Simulation summary

formula	space group	system	functional	result	measured
(010) HfZrCoSi₂ surface	C2/m	5.8 Å film	r²SCAN+rVV10	mean density of states in a window of roughly ±0.2 eV centred on EF 0.866 states/eV per atom	-
AlGeTe₃	Cmc2₁	2D slab, 2 layers	r²SCAN+rVV10	cleavage energy Ecl 0.3 J/m²	-
silver(I) sulfite (Ag₂SO₃)	P2₁/c	-	r²SCAN+rVV10	calculated largest gap near EF 2.509 eV; calculated E_LUMO − E_HOMO 2.509 eV	optical gap = 3.31 eV (powder, UV-vis diffuse reflectance)
(100) Ba₂MgS₂I₂ surface	I4/mmm	7.4 Å film	TM	electron affinity (EA) 2.5 eV	-